We ran r2SCAN on the complex formed by a N interstitial and a N interstitial in monoclinic HfO2 (space group No. 14) (charge -2, at a 3-fold site of O, C1 symmetry, local vibrational mode: the only one, mainly a stretch of N-N) and found that its share of the mode's kinetic energy (on the other of the defect's two N) is 0.51 and its share of the mode's kinetic energy (on one of the defect's two N) is 0.49.